1. Nb2C [P-3m1], +0.75% biaxial strain in the (10-10) plane: PBEsol+DMFT largest lasting moment of a d shell in the paramagnet 0.000 μB, largest instantaneous moment of a d shell 1.683 μB, mass enhancement of the quasiparticles 1.081
2. Al1 Ni2 Pt1 Sc4 [#166], ε_biax = -0.5% in the (0001) plane: PBEsol+DMFT largest lasting moment of a d shell in the paramagnet 0.103 μB, largest instantaneous moment of a d shell 1.020 μB, mass enhancement of the quasiparticles 1.146
3. Cu1 O3 Pr1 [#167], applied [11-20]–[0001] shear of +2.25%: PBEsol+DMFT largest lasting moment of a d shell in the paramagnet 0.133 μB, largest instantaneous moment of a d shell 0.942 μB, mass enhancement of the quasiparticles 1.341
4. Au8 Nb1 W1 [#83], in the NbWPd8 lattice: PBEsol+DMFT largest lasting moment of a d shell in the paramagnet 0.413 μB, largest instantaneous moment of a d shell 1.807 μB, mass enhancement of the quasiparticles 1.103
5. Al2 Cu1 Ni5 [#139]: PBEsol+DMFT largest lasting moment of a d shell in the paramagnet 0.134 μB, largest instantaneous moment of a d shell 1.003 μB, mass enhancement of the quasiparticles 1.509
6. N4 Ta2 Ti1 V1 [#156]: PBEsol+DMFT largest lasting moment of a d shell in the paramagnet 0.170 μB, largest instantaneous moment of a d shell 1.689 μB
7. BaRh3Pb2 [P6/mmm]: PBEsol+DMFT largest lasting moment of a d shell in the paramagnet 0.054 μB, largest instantaneous moment of a d shell 1.113 μB, mass enhancement of the quasiparticles 1.124
8. F6 In1 Pd1 [#2], ε_[100] = +1.2%, uniaxial: PBEsol+DMFT largest lasting moment of a d shell in the paramagnet 0.892 μB, largest instantaneous moment of a d shell 1.151 μB